First-principles data

hexagonal La2O3, complex formed by a native O interstitial and a native O interstitial, charge -1, spin 1/2, about C1 symmetry, nucleus: O with 6 O at 2.41 to 2.65 Å and 6 La at 2.53 to 2.72 Å, part of the defect and with the most spin
functional: r2SCAN on HSE06 geometries
remark: this charge is never the stable one; in a test radical the isotropic part was over 25% off the all-electron value
Fermi contact hyperfine coupling a_iso of ¹⁷O: -83.3 MHz
anisotropic part b of the ¹⁷O hyperfine interaction (A∥ = a_iso + 2b): -108 MHz